Calculated properties

Q: What does RPBE on r2SCAN geometries give for Sn at the P position in molybdenum monophosphide (MoP) [P-6m2] (remark: not checked against measurements)?
A: The defect formation energy of dissolved Sn, chemical potentials fixed by bulk Sn and bulk P is 3.04 eV.

Q: What does r2SCAN on HSE06 geometries give for C on O's site next to La on Zr's site in monoclinic ZrO2 [P21/c] (charge 0, spin 1/2, on the O site with 4 Zr at a mean 2.21 Å, about C1 symmetry, nucleus: Zr with 6 O at 2.02 to 2.39 Å and 1 C at 2.15 Å, 2.15 Å from the atom with the most spin) (remark: the isotropic part lacks core polarization; in a test radical the isotropic part was over 25% off the all-electron value)?
A: The anisotropic component (A∥ − A_iso)/2 of the ⁹¹Zr hyperfine tensor is -1.40 MHz.

Q: What does r2SCAN on HSE06 geometries give for N on O's site next to N on O's site in hexagonal La2O3 [P-3m1] (charge +2, spin 1, on the O site with 6 La at a mean 2.73 Å and the O site with 4 La at a mean 2.39 Å, about Cs symmetry, nucleus: N with 1 N at 1.26 Å and 3 La at 2.46 to 2.61 Å, part of the defect, 1.26 Å from the atom with the most spin)?
A: The local spin population from Voronoi analysis is 0.788 electrons.

Task: estimate the DFT-r2SCAN result for AlN (P63mc) with O on 6.25% of the N sites (3.0×10²¹ cm⁻³) (periodic array of neutral dopants, at the undoped r2SCAN lattice, no spin-orbit coupling) (remark: the same calculation in HSE06 missed its lab check; the sampled k-points may miss some valleys).
Answer: increase in the optical gap ΔEg,opt (undoped host, equal electron density in jellium) 1.084 eV, optical mass of the pristine host at the same free-electron density with compensating jellium 0.546 m0 and intraband plasma frequency of the pure host at equal electron doping with a homogeneous neutralizing background 2.75 eV